First-principles data

compound, space group, case, functional, result
Mo3W2Ru, #123, with the lattice vectors of Ta3W2Ru, r²SCAN, mean distance to the nearest neighbour 2.758 Å; mean distance from the Mo site to its 8 nearest neighbours 2.776 Å
Y6C3Se2S, C2/m, "+1.5% biaxial strain in the (001) plane, other dimensions held", r²SCAN, mean distance to the nearest neighbour 2.645 Å; shortest distance from Se to its first shell of neighbours 2.925 Å; longest distance from Se to its first shell of neighbours 2.931 Å